According to r2SCAN+rVV10, the SnS-type SnSe monolayer (at -2% biaxial strain, uniform polarization reversal at fixed lattice, at the transition state) (remark: not checked against measurements) has a distance from 5-fold coordinated tin to the nearest selenium atom of 2.68 angstrom and a largest Sn-Se separation within the 5-atom coordination shell of Sn of 3.09 angstrom.